Calculated properties

We ran r²SCAN on the GaZnNb (001) surface [P4/nmm, #129] (d_slab = 13.6 Å) and found that its surface energy is 2.10 J/m2. When the Zn2Rh2Mg (100) surface [P4/mbm, #127] (d_slab = 10.3 Å) is calculated with r²SCAN, the surface energy is 1.71 J/m2. We ran r2SCAN+SOC on the epsilon-SnCu3 (001) surface [Pmmn, #59] (d_slab = 9.6 Å) and found that its surface energy is 0.87 J/m2. When the Bi2SnZn (110) surface [I-42d, #122] (d_slab = 9.1 Å) is calculated with HSE12s (remark: doubtful: it includes the strain energy of another functional's geometry), the surface energy is 0.39 J/m2. When the AlCuIrHf (110) surface [F-43m, #216] (d_slab = 11.0 Å) is calculated with r²SCAN, the surface energy is 1.80 J/m2. When the (001) surface of Ta6Nb5 [C2/m] (18.5 Å film) is calculated with PET-OMAD-S (machine-learned potential), the surface energy is 2.63 J/m2. We ran SevenNet-l3i5 (machine-learned potential) on the PdRhLaSi2 (100) surface [I-4m2, #119] (d_slab = 4.1 Å) and found that its surface energy is 1.09 J/m2. When the InNb4C2Se (11-20) surface [P-6m2, #187] (d_slab = 6.5 Å) is calculated with HSEsol (remark: doubtful: it includes the strain energy of another functional's geometry), the surface energy is 2.32 J/m2.